Calculated properties

HSE06 hybrid DFT run on monoclinic Ca2Ir2Al3 (space group #12) finished: density of electronic states g(E) within roughly 0.2 eV on either side of the Fermi level = 0.378 states/eV per atom
DFT-LDA run on A15 Nb3Ge, lithium-for-germanium substitution (Li_Ge), x_Li = 25% (remark: doubtful: the average over energy may be far from the value at the Fermi level itself, and can even change the other way) finished: density of electronic states g(E) within roughly 0.4 eV on either side of the Fermi level = 1.143 states/eV per atom
r²SCAN-L run on trigonal Sr3Mn2FeO9 (space group #156), rubidium-for-strontium substitution (Rb_Sr) (site 2 of 3), 1/9 substitution (remark: doubtful: it includes the strain energy of another functional's geometry) finished: substitutional energy = 4.75 eV
PET-MAD-S 1.6 (machine-learned potential) run on monoclinic Pb4Sn4S2Te3Se3 (space group #10) finished: Debye temperature (elastic) = 194.5 K
r²SCAN+rVV10 run on trigonal MnHfAs2 (space group #164), neutral vacant manganese site (Va_Mn), vs. pure elements, 32 atoms/cell (remark: doubtful: it includes the strain energy of another functional's geometry) finished: ΔEf = 1.44 eV
HSE06 hybrid DFT run on tetragonal Ti3MoGa2 (space group #123) (remark: doubtful: it includes the strain energy of another functional's geometry) finished: heat of formation = -0.43 eV atom⁻¹
r²SCAN+SOC run on Ta5W (space group P4/mmm), (110) surface, 6.9 Å film finished: E_vac − EF = 4.85 eV
HSE06 hybrid DFT run on Ba2CdZnO2S2 (space group P3m1), (11-20) surface, 8.2 Å film finished: average nearest-neighbor distance ⟨dNN⟩ = 2.193 angstrom, separation of the film's two opposite outermost atomic planes = 6.507 angstrom, shortest interatomic distance d_min = 1.839 angstrom